ωB97X-D3(BJ) predicts that gaseous MoO2Et⁺ (singlet, cation of: ethyldioxomolybdenum) has a Hirshfeld charge on the Mo atom of 1.17 e, a Hirshfeld charge on each O atom of -0.23 e and a Hirshfeld charge on the ethyl ligand of 0.29 e. HSE06 on r2SCAN+rVV10 geometries gives P42/nmc tetragonal ZrO2, Bi on 12.5% of cation sites, compensating O vacancies on 3.12% of O sites (fully relaxed, single Zr28Bi4O62 SQS) (remark: not checked against measurements) a calculated band gap (counting any defect levels) of 4.37 eV.